First-principles data

substrate-free HfO2 film with a thickness of 6 cation layers, cut parallel to the (100) plane of the polar Pca21 crystal, polar axis along c, 1 NH3 adsorbed on each surface per 25 Å² cell
functional: r2SCAN+rVV10
remark: not checked against measurements
ratio of mid-film to bulk polar displacement along the bulk polar direction: 91 %
magnitude of the lateral cation–anion polar displacement at the film's mid-thickness: 0.263 Å
absolute value of the out-of-plane polar displacement u_OOP (cations relative to anions, slab centre): 0.002 Å

substrate-free ZrO2 film with a thickness of 4 cation layers, cut parallel to the (111) plane of the polar Pca21 crystal, polar along c, 1×2 lateral cell, O²⁻ excess on the positive face and equal deficit on the negative face, each 1 per 92 Å²
functional: r2SCAN+rVV10
remark: not checked against measurements
ratio of mid-film to bulk polar displacement along the bulk polar direction: 100 %
magnitude of the lateral cation–anion polar displacement at the film's mid-thickness: 0.225 Å
out-of-plane cation displacement relative to the anions at the slab centre (towards the positive face): 0.180 Å

substrate-free Hf0.5Zr0.5O2 film with a thickness of 6 cation layers, cut parallel to the (100) plane of the polar Pca21 crystal, polar along c, Hf and Zr ordered in alternate layers, after adsorption of 1 HCl on each face of the 26 Å² cell
functional: r2SCAN+rVV10
remark: not checked against measurements
ratio of mid-film to bulk polar displacement along the bulk polar direction: 92 %
magnitude of the lateral cation–anion polar displacement at the film's mid-thickness: 0.267 Å
out-of-plane cation displacement relative to the anions at the slab centre (towards the positive face): 0.006 Å